Calculated properties

ordered W0.5Mo0.5N (space group P6_3/mmc, No. 194), neutral point defect v_W, supercell of 32 atoms by PBEsol => electronic density of states near the Fermi level (within about 0.4 eV) 0.366 states/eV per atom
NiRuSi4 (space group P4/mmm) by PBE => electronic density of states near the Fermi level (within about 0.4 eV) 0.337 states/eV per atom
NbW2CrP2 (space group P4mm, No. 99), neutral point defect W_Nb, supercell of 24 atoms by AM05 => electronic density of states near the Fermi level (within about 0.4 eV) 0.584 states/eV per atom
ordered Ta0.6Nb0.4C (space group Immm, No. 71) by r²SCAN (remark: doubtful) => electronic density of states near the Fermi level (within about 0.4 eV) 0.311 states/eV per atom
Fe2Pt3PdNi2 (space group Cmmm), Au substituting for Pt (next to 4 Fe, 4 Ni and 4 Pt), 16.7% Au by r²SCAN => electronic density of states near the Fermi level (within about 0.4 eV) 0.672 states/eV per atom, spin polarization near the Fermi level -60.54 %, total magnetic moment per cell 19.9 Bohr magnetons, highest spin moment of any atom 3.489 Bohr magnetons
NaCu4SO3 (space group P3m1, No. 156) by WC => electronic density of states near the Fermi level (within about 0.4 eV) 0.373 states/eV per atom
Sr2Co2O5 (space group P4/mmm, No. 123), point defect N_O (site 2 of 2), 20% N substitution by PBEsol (remark: doubtful) => electronic density of states near the Fermi level (within about 0.4 eV) 0.618 states/eV per atom, spin polarization near the Fermi level -54.64 %
Ta2Sn2Se3S5, atomically thin sheet by PBE => electronic density of states near the Fermi level (within about 0.4 eV) 0.316 states/eV per atom
PdSe2 (space group Pa-3), Cu substituting for Pd, 1 in 8 by PBE => electronic density of states near the Fermi level (within about 0.4 eV) 0.571 states/eV per atom
TiPt2NiSi4 (space group Pm), Al substituting for Si (site 3 of 4), 25% Al by PBE => electronic density of states near the Fermi level (within about 0.4 eV) 0.471 states/eV per atom
rock-salt titanium monocarbide, neutral point defect v_C, supercell of 32 atoms by WC => electronic density of states near the Fermi level (within about 0.4 eV) 0.236 states/eV per atom
β-lanthanum by PBE => electronic density of states near the Fermi level (within about 0.4 eV) 1.449 states/eV per atom
Nb4CoSi (space group P4/mcc, No. 124), point defect As_Si, on 1 of 4 sublattice sites by PBEsol => electronic density of states near the Fermi level (within about 0.4 eV) 0.884 states/eV per atom
Nb2Cd3Sb3P (space group R3m, No. 160) by LAK => electronic density of states near the Fermi level (within about 0.4 eV) 0.620 states/eV per atom
ScS (space group R-3m), Cl substituting for S, under +3% of biaxial strain in the (111) plane, 1 in 16 by LDA => electronic density of states near the Fermi level (within about 0.4 eV) 0.576 states/eV per atom
Mn6FeCu (space group Pm-3, No. 200), point defect Hf_Mn, 16.7% Hf substitution by TPSS => electronic density of states near the Fermi level (within about 0.4 eV) 1.173 states/eV per atom, spin polarization near the Fermi level 0.88 %, total magnetic moment per cell 4.328 Bohr magnetons, highest spin moment of any atom 1.314 Bohr magnetons
HfTi2NbN4 (space group C2/m), Zr substituting for Hf, 16.7% Zr by r²SCAN => electronic density of states near the Fermi level (within about 0.4 eV) 0.384 states/eV per atom
Pt3TeSe5 (space group P3m1, No. 156), neutral point defect Se_Te, supercell of 36 atoms by PBE+D3(BJ) (remark: doubtful) => electronic density of states near the Fermi level (within about 0.4 eV) 0.284 states/eV per atom
TaMoSe4 (space group P-6m2, No. 187), neutral point defect v_Mo, 24-atom supercell at -0.75% (0001) epitaxial strain by PBE+D3(BJ) => electronic density of states near the Fermi level (within about 0.4 eV) 0.701 states/eV per atom
AuCuAl2 (space group P2_1/m, No. 11) by PBEsol => electronic density of states near the Fermi level (within about 0.4 eV) 0.243 states/eV per atom
TaRu3 (space group Pm-3m, No. 221), vanadium at the tantalum position, on 1 of 8 sublattice sites by r²SCAN => electronic density of states near the Fermi level (within about 0.4 eV) 1.045 states/eV per atom
ordered Sr0.5Ca0.5Cu5 (space group P6/mmm, No. 191) by PBE => electronic density of states near the Fermi level (within about 0.4 eV) 0.395 states/eV per atom
NbWSe4 (space group P-6m2) by r2SCAN+D3(BJ) => electronic density of states near the Fermi level (within about 0.4 eV) 0.375 states/eV per atom
ordered Hf0.5Zr0.5N (space group P-6m2, No. 187), neutral point defect Zr_Hf, supercell of 36 atoms by PBE => electronic density of states near the Fermi level (within about 0.4 eV) 0.246 states/eV per atom